Formula	Space group	Functional	Result
GaRhMoO6	P42nm	r2SCAN meta-GGA	number of electrons in occupied 4s states per Ga atom 0.5; occupied Ga 4s band center relative to the valence band maximum -7.20 eV; number of electrons in occupied 4p states per Ga atom 0.7; occupied Ga 4p band center relative to the valence band maximum -5.56 eV; number of electrons in occupied 4d states per Rh atom 7.2; occupied Rh 4d band center relative to the valence band maximum -2.52 eV
LiLa2CrO6	P-1	r2SCAN+U	μ_Cr 0.77 μB
LaZrIn6	P4/mmm	r2SCAN meta-GGA	plasma frequency 4.85 eV; √⟨v_F²⟩ 7.49 ×10⁵ m/s; ρ·λ 17.4 ×10⁻¹⁶ Ω m²; lowest Drude plasma frequency 4.76 eV; maximum plasma frequency 4.89 eV; ρλ product along the best axis 16.8 ×10⁻¹⁶ Ω m²
KNpGeBr6	P-31c	r2SCAN+rVV10	net magnetic moment μ 0.44 μB/atom